Compound  Symmetry  System  Functional  Result
Sc₂RuAl  Fm-3m  -  r2SCAN  volume per atom 17.7 A^3/atom
Ag2HgCl4  Fd-3m  -  r2SCAN+rVV10  volume per atom 24.7 A^3/atom
SrBi₂Se₄  R-3m  -  vdW-DF-cx  formation energy -0.85 eV/atom
Ir₃Pd₁₃Sb₁₆  P-3m1  -  r2SCAN  bulk modulus B_0 123 GPa
FeAs₂O₄  P4₂/mbc  -  r2SCAN+U+rVV10  net magnetization 0.00 μB per atom
K₂BaHgTe₂  P-3m1  -  HSE06  calculated bandgap energy 1.81 eV
Zr₃Pd₅In  P4/nmm  -  r2SCAN  volume per atom 17.9 A^3/atom
Co₃NiSi₄  R3  -  r2SCAN  shear modulus μ 119 GPa; modulus of elasticity 307 GPa
BaSrCa5Bi2SiO6  Fmm2  -  r2SCAN  bulk modulus B_0 57 GPa
CaPaSb₂  R-3m  (10-14)-oriented surface  r2SCAN  ionization potential (IP) 3.95 eV
LiMgAl3TiSi2O12  P21  -  r2SCAN  shear modulus μ 58 GPa; modulus of elasticity 138 GPa
Ni₄Zn₃Si₂  P4/mmm  -  r2SCAN  bulk modulus B_0 162 GPa